When orthorhombic NbCaO3 is calculated with r2SCAN meta-GGA, the lowest principal value of ρe-ph at room temperature from r2SCAN with any correction for spin-orbit interaction is 20.77 μΩ cm.
When cubic lanthanum gallium oxide La3GaO (Pm-3m, cubic) is calculated with r2SCAN meta-GGA, the lowest principal value of ρe-ph at room temperature from r2SCAN with any correction for spin-orbit interaction is 29.35 μΩ cm.
We ran r2SCAN meta-GGA on tetragonal Er-Cu-In compound Er2Cu2In (P4/mbm, tetragonal) and found that its lowest principal value of ρe-ph at room temperature from r2SCAN with any correction for spin-orbit interaction is 27.42 μΩ cm.
When tetragonal In4AsSe3 (I4/mmm, tetragonal) is calculated with r2SCAN meta-GGA, the lowest principal value of ρe-ph at room temperature from r2SCAN with any correction for spin-orbit interaction is 24.57 μΩ cm.
We ran r2SCAN meta-GGA on LiSc3O4 (I4/mmm) (spin-orbit: if heavy) and found that its lowest principal value of ρe-ph at room temperature from r2SCAN with any correction for spin-orbit interaction is 15.35 μΩ cm, its resistivity along the most resistive direction divided by that along the least resistive (r²SCAN, any spin-orbit correction included) is 1.85, its phonon contribution to the resistivity at 77 K from Ziman's formula with the r2SCAN functional and any spin-orbit coupling (SOC) correction is 0.82 μΩ cm, its temperature coefficient of the phonon-limited resistivity at room temperature (r2SCAN, with any spin-orbit correction) is 0.460 % per K, its Drude relaxation time at room temperature is 10.4 fs and its plasma energy ħω_p (r2SCAN) is 5.09 eV.
When tetragonal Ti6C2O (P42/mnm, tetragonal) is calculated with r2SCAN meta-GGA, the lowest principal value of ρe-ph at room temperature from r2SCAN with any correction for spin-orbit interaction is 27.45 μΩ cm and the phonon-limited mass resistivity at room temperature is 186.8 μΩ cm g/cm³.
When cubic lanthanum palladium phosphide La2Pd21P6 (Fm-3m, cubic) is calculated with r2SCAN meta-GGA, the lowest principal value of ρe-ph at room temperature from r2SCAN with any correction for spin-orbit interaction is 60.47 μΩ cm.
We ran r2SCAN meta-GGA on cubic Ba-Cd compound BaCd (Pm-3m, cubic) and found that its lowest principal value of ρe-ph at room temperature from r2SCAN with any correction for spin-orbit interaction is 26.56 μΩ cm.
We ran r2SCAN meta-GGA on tetragonal Sc-Zn compound ScZn12 (I4/mmm, tetragonal) and found that its lowest principal value of ρe-ph at room temperature from r2SCAN with any correction for spin-orbit interaction is 7.48 μΩ cm.
When orthorhombic molybdenum chromium aluminum boride MoCrAl2B2 (Amm2, orthorhombic) is calculated with r2SCAN meta-GGA, the lowest principal value of ρe-ph at room temperature from r2SCAN with any correction for spin-orbit interaction is 18.15 μΩ cm.
We ran r2SCAN meta-GGA on rhombohedral Na-Ca compound Na5Ca2 (R-3m, rhombohedral) (spin-orbit: if heavy) and found that its lowest principal value of ρe-ph at room temperature from r2SCAN with any correction for spin-orbit interaction is 5.31 μΩ cm, its resistivity along the most resistive direction divided by that along the least resistive (r²SCAN, any spin-orbit correction included) is 1.33, its phonon contribution to the resistivity at 77 K from Ziman's formula with the r2SCAN functional and any spin-orbit coupling (SOC) correction is 1.24 μΩ cm, its temperature coefficient of the phonon-limited resistivity at room temperature (r2SCAN, with any spin-orbit correction) is 0.348 % per K, its electron Drude lifetime τD at room temperature from r2SCAN, with spin–orbit correction if any is 33.7 fs and its r2SCAN plasma energy including any spin-orbit correction is 4.77 eV.
When tetragonal V5GeSi2 (I4/mcm, tetragonal) is calculated with r2SCAN meta-GGA, the lowest principal value of ρe-ph at room temperature from r2SCAN with any correction for spin-orbit interaction is 42.97 μΩ cm.
When rammelsbergite (NiAs2) (Pnnm) is calculated with r2SCAN meta-GGA, the lowest principal value of ρe-ph at room temperature from r2SCAN with any correction for spin-orbit interaction is 14.20 μΩ cm.
When hexagonal Ba-Cu compound BaCu (P63/mmc, hexagonal) is calculated with r2SCAN meta-GGA, the lowest principal value of ρe-ph at room temperature from r2SCAN with any correction for spin-orbit interaction is 31.48 μΩ cm.
When orthorhombic strontium zinc germanide Sr4Zn3Ge (Pmm2, orthorhombic) is calculated with r2SCAN meta-GGA, the lowest principal value of ρe-ph at room temperature from r2SCAN with any correction for spin-orbit interaction is 36.10 μΩ cm.
We ran r2SCAN meta-GGA on cubic La-In compound LaIn3 (Pm-3m, cubic) (spin-orbit: if heavy) and found that its lowest principal value of ρe-ph at room temperature from r2SCAN with any correction for spin-orbit interaction is 18.19 μΩ cm, its resistivity along the most resistive direction divided by that along the least resistive (r²SCAN, any spin-orbit correction included) is 1.00, its phonon contribution to the resistivity at 77 K from Ziman's formula with the r2SCAN functional and any spin-orbit coupling (SOC) correction is 3.87 μΩ cm, its temperature coefficient of the phonon-limited resistivity at room temperature (r2SCAN, with any spin-orbit correction) is 0.343 % per K, its electron Drude lifetime τD at room temperature from r2SCAN, with spin–orbit correction if any is 7.6 fs and its r2SCAN plasma energy including any spin-orbit correction is 5.95 eV.
When tetragonal La5AsS4 (I4/mmm, tetragonal) is calculated with r2SCAN meta-GGA, the lowest principal value of ρe-ph at room temperature from r2SCAN with any correction for spin-orbit interaction is 21.53 μΩ cm.
When rhombohedral V-Mo compound V6Mo (R-3, rhombohedral) is calculated with r2SCAN meta-GGA, the lowest principal value of ρe-ph at room temperature from r2SCAN with any correction for spin-orbit interaction is 31.40 μΩ cm.
We ran r2SCAN meta-GGA on cubic barium niobium oxide Ba3Nb4O12 (Im-3m, cubic) and found that its lowest principal value of ρe-ph at room temperature from r2SCAN with any correction for spin-orbit interaction is 19.03 μΩ cm.
When silver is calculated with r2SCAN meta-GGA, the lowest principal value of ρe-ph at room temperature from r2SCAN with any correction for spin-orbit interaction is 1.78 μΩ cm.
We ran r2SCAN meta-GGA on NdCdGa (P63mc) (spin-orbit: if heavy) and found that its lowest principal value of ρe-ph at room temperature from r2SCAN with any correction for spin-orbit interaction is 25.52 μΩ cm, its resistivity along the most resistive direction divided by that along the least resistive (r²SCAN, any spin-orbit correction included) is 3.43, its phonon contribution to the resistivity at 77 K from Ziman's formula with the r2SCAN functional and any spin-orbit coupling (SOC) correction is 6.22 μΩ cm, its temperature coefficient of the phonon-limited resistivity at room temperature (r2SCAN, with any spin-orbit correction) is 0.350 % per K, its electron Drude lifetime τD at room temperature from r2SCAN, with spin–orbit correction if any is 47.0 fs and its r2SCAN plasma energy including any spin-orbit correction is 1.76 eV.
We ran r2SCAN meta-GGA on orthorhombic Ti6ON2 (Pnnm, orthorhombic) (spin-orbit: if heavy) and found that its lowest principal value of ρe-ph at room temperature from r2SCAN with any correction for spin-orbit interaction is 19.12 μΩ cm, its resistivity along the most resistive direction divided by that along the least resistive (r²SCAN, any spin-orbit correction included) is 2.58, its phonon contribution to the resistivity at 77 K from Ziman's formula with the r2SCAN functional and any spin-orbit coupling (SOC) correction is 2.14 μΩ cm, its temperature coefficient of the phonon-limited resistivity at room temperature (r2SCAN, with any spin-orbit correction) is 0.447 % per K, its electron Drude lifetime τD at room temperature from r2SCAN, with spin–orbit correction if any is 16.8 fs and its r2SCAN plasma energy including any spin-orbit correction is 3.04 eV.
We ran r2SCAN meta-GGA on monoclinic Sc6As3Se2 (C2/m, monoclinic) (spin-orbit: if heavy) and found that its lowest principal value of ρe-ph at room temperature from r2SCAN with any correction for spin-orbit interaction is 33.50 μΩ cm, its resistivity along the most resistive direction divided by that along the least resistive (r²SCAN, any spin-orbit correction included) is 1.12, its phonon contribution to the resistivity at 77 K from Ziman's formula with the r2SCAN functional and any spin-orbit coupling (SOC) correction is 4.29 μΩ cm, its temperature coefficient of the phonon-limited resistivity at room temperature (r2SCAN, with any spin-orbit correction) is 0.377 % per K, its electron Drude lifetime τD at room temperature from r2SCAN, with spin–orbit correction if any is 16.0 fs and its r2SCAN plasma energy including any spin-orbit correction is 2.97 eV.
When cubic Zr-Cu-Zn compound ZrCu2Zn (Fm-3m, cubic) is calculated with r2SCAN meta-GGA, the lowest principal value of ρe-ph at room temperature from r2SCAN with any correction for spin-orbit interaction is 20.60 μΩ cm.